Calculated properties

We ran hybrid DFT (HSE06) on Ag3Ga [Pm-3m] (+1.6% biaxial strain in the (111) plane, other dimensions held) and found that its theoretical energy band gap is 0.00 eV. We ran HISS on Mo₃As₂P [No. 190] and found that its theoretical energy band gap is 0.00 eV. We ran hybrid DFT (HSE06) on CaZr2SeO8 [Cmmm] (on the lattice of CaZr2TeO8) and found that its theoretical energy band gap is 2.60 eV. When Sr2SnPbO6 [Cm] is calculated with DSH, the theoretical energy band gap is 3.96 eV. We ran hybrid DFT (HSE06) on Rb₂InScS₄ [No. 164] and found that its theoretical energy band gap is 3.05 eV. When Bi₂SiO₅ [No. 36] is calculated with EV93, the theoretical energy band gap is 3.22 eV. We ran HSE12 on AgAl₇ [No. 65] and found that its theoretical energy band gap is 0.00 eV. When pyrite-type PbO₂ [No. 205] (shear strain of +4.5% between the [110] and [001] directions) is calculated with DFT-LDA, the theoretical energy band gap is 0.00 eV. As measured, unstrained PbO2 (β, P42/mnm) has an optical gap of 1.7 eV. We ran DFT (r2SCAN) on CaCdZn₂Te₄ [No. 115] and found that its theoretical energy band gap is 1.52 eV. We ran hybrid DFT (HSE06) on InAlPSb [No. 17] and found that its theoretical energy band gap is 0.95 eV. When Li₂MgBr₄ [No. 65] is calculated with BLYP, the theoretical energy band gap is 4.67 eV. We ran evGW@r²SCAN on Ba₂InO₃Br [No. 129] (-2% isotropic strain within the (001) plane) and found that its theoretical energy band gap is 3.76 eV. We ran hybrid DFT (HSE06) on CsCdP [No. 187] and found that its theoretical energy band gap is 0.95 eV. When Ba₂SrH₃O₃Br₃ [No. 146] (-1% uniaxial strain parallel to [11-20]) is calculated with DFT (PBEsol), the theoretical energy band gap is 4.12 eV. When LaLuAg₂Cu₂Zn₆ [No. 44] (-1.6% isotropic strain within the (010) plane) is calculated with SOGGA11, the theoretical energy band gap is 0.00 eV. We ran hybrid DFT (HSE06) on TiPtSi [F-43m] (at 3 GPa) and found that its theoretical energy band gap is 1.64 eV. When AgPtCu4 [F-43m] is calculated with HSEsol+SOC, the theoretical energy band gap is 0.00 eV. We ran DD-RSH-CAM on Mg₃Zn₂Se₂Te₃ [No. 160] (+1% isotropic strain within the (10-10) plane) and found that its theoretical energy band gap is 2.30 eV. When Pb₅SnS₄Se₂ [No. 164] (+1.2% isotropic strain within the (11-20) plane) is calculated with LC-ωPBE, the theoretical energy band gap is 4.29 eV. When Ag₂SbGaO₄ [No. 164] is calculated with hybrid DFT (HSE06), the theoretical energy band gap is 0.81 eV. We ran hybrid DFT (HSE06) on LaTi₂PdIr [No. 107] and found that its theoretical energy band gap is 0.00 eV. We ran hybrid DFT (HSE06) on CuIn₅ [No. 123] (keeping the AuIn₅ lattice) and found that its theoretical energy band gap is 0.00 eV. We ran QSGW on LiGaSeS [No. 24] (-1.5% isotropic strain within the (001) plane) and found that its theoretical energy band gap is 4.77 eV. We ran HISS on zinc-blende ZnS [F-43m] (+6.75% shear strain between [110] and [001]) and found that its theoretical energy band gap is 3.67 eV. Measurements on unstrained ZnS (β, F-43m) find a band gap of 3.66 eV. We ran r²SCAN+SOC on K₂AcLuSe₄ [No. 10] and found that its theoretical energy band gap is 2.39 eV. We ran GW (G0W0@PBEsol) on tetragonal PbTiO₃ [No. 99] (+2% uniaxial strain parallel to [100]) and found that its theoretical energy band gap is 3.71 eV. When Ba₂MnTeO₆ [No. 225] (-0.75% isotropic strain within the (001) plane) is calculated with PBEsol+DMFT (remark: not the ground state), the theoretical energy band gap is 2.31 eV. When SnF₃ [No. 225] is calculated with hybrid DFT (HSE06), the theoretical energy band gap is 4.12 eV. When ordered Sn₀.₁Ge₀.₃Si₀.₆ [No. 44] (under biaxial strain of +3% in the (100) plane, other dimensions fixed) is calculated with hybrid DFT (HSE06), the theoretical energy band gap is 0.56 eV. When Si7Ge [P-43m] is calculated with DFT-LDA, the theoretical energy band gap is 0.26 eV. We ran hybrid DFT (HSE06) on NiAgCu₃ [No. 44] (-1.5% isotropic strain within the (001) plane) and found that its theoretical energy band gap is 0.00 eV. When RhPd₅ [No. 123] (-2% isotropic strain within the (100) plane) is calculated with hybrid DFT (HSE06), the theoretical energy band gap is 0.00 eV.